DFT results

When 27R-silicon carbide(011̄2) is calculated with r2SCAN+rVV10 (remark: may be polar), the surface energy is 3.51 J/m2. Measurements on SiC (hexagonal, P63mc) find a mean surface energy of 3 J/m².
We ran r²SCAN on CaAg₉Al₂(100) [I4₁/amd] and found that its surface energy is 0.98 J/m2.
When the (321) surface of Pd3Cu5 [Im-3m] is calculated with r²SCAN, the surface energy is 1.74 J/m2.
We ran r2SCAN+rVV10 on CuSbSe(120) [Pmn2₁] and found that its surface energy is 0.56 J/m2.
We ran r²SCAN on ZnNi₂O₄(211) [I4₁/a] and found that its surface energy is 1.41 J/m2.
When Li₂CaI₄(201̄) [C2/m] is calculated with r2SCAN+rVV10, the surface energy is 0.22 J/m2.
When ditellurium pentoxide(100) [P2₁] is calculated with r²SCAN, the surface energy is 0.73 J/m2.
We ran r²SCAN on ScNi₅(101̄0) [P6/mmm] and found that its surface energy is 2.16 J/m2.
When Ag₂SnSeS₂(100) [Cmc2₁] is calculated with r2SCAN+rVV10, the surface energy is 0.31 J/m2.
We ran r²SCAN on the (001) surface of Co4Zn3 [I4/mmm] and found that its surface energy is 0.96 J/m2.
We ran r²SCAN on Si₂BP(011̄2) [R3m] and found that its surface energy is 1.04 J/m2.
When LiCdPS₄(100) [I4̄] is calculated with r²SCAN, the surface energy is 0.29 J/m2.
When the (10-12) surface of AlTi4N3 [P63/mmc] is calculated with r²SCAN, the surface energy is 2.16 J/m2.
When B27-titanium monoboride(001) is calculated with r²SCAN, the surface energy is 3.05 J/m2.
When AgZn₂AlTe₄(102) [I4̄2m] is calculated with r2SCAN+rVV10, the surface energy is 0.45 J/m2.
We ran r2SCAN+rVV10 on cubic strontium chloride(110) and found that its surface energy is 0.39 J/m2.